First-principles data

Calculations on a Ga atom (bonded to 4 O; 3.73 Å from the defect) at interstitial H (charge -1; as a hydroxyl; nearest metals Zn at 2.5 Å, Ga at 2.5 Å, Ga at 2.5 Å, Ga at 2.6 Å and Ga at 2.8 Å) in amorphous Ga-Zn-O with Ga:Zn = 5:1 with LAK on r2SCAN geometries (remark: such values missed their lab check; a learned potential made the glass; metals trap two of the electrons; includes a lasting rearrangement of the glass) yield a ⁷¹Ga quadrupole coupling constant (C_Q) of -20.9 MHz.